r2SCAN+SOC run on Ti4HfC2N3 in C2/m, #12, neutral point defect Vac_N (next to 2 Hf and 4 Ti), periodic cell with 30 atoms finished: density of states N(E) averaged over approximately E_F ± 0.4 eV = 0.315 states/eV per atom
optB88-vdW run on GaMo4S8 in F-43m, #216 finished: density of states N(E) averaged over approximately E_F ± 0.4 eV = 0.536 states/eV per atom
PBEsol run on B2 NiMn in Pm-3m, Fe substituting for Mn, 1 in 16 finished: density of states N(E) averaged over approximately E_F ± 0.4 eV = 0.871 states/eV per atom, degree of spin polarisation around E_F = -45.86 %, M_tot per cell = 67.9 μB, maximum site-projected spin moment = 3.423 μB
PBEsol run on Ru2CeP2 in I4/mmm, #139, point defect Se_P, 1 out of 10 finished: density of states N(E) averaged over approximately E_F ± 0.4 eV = 1.472 states/eV per atom
BEEF-vdW run on ZnY8As3Te4 in R-3m, #166 finished: density of states N(E) averaged over approximately E_F ± 0.4 eV = 0.452 states/eV per atom
LAK run on Pd3PtTe8 in C2/m, #12 finished: density of states N(E) averaged over approximately E_F ± 0.4 eV = 0.437 states/eV per atom
HSE06 run on Ag5Sc in P4/mmm, #123, point defect Cu_Ag (next to 10 Ag), 1 out of 20 finished: density of states N(E) averaged over approximately E_F ± 0.4 eV = 0.348 states/eV per atom
N12-SX run on W6PtAl in Pm-3 finished: density of states N(E) averaged over approximately E_F ± 0.4 eV = 0.275 states/eV per atom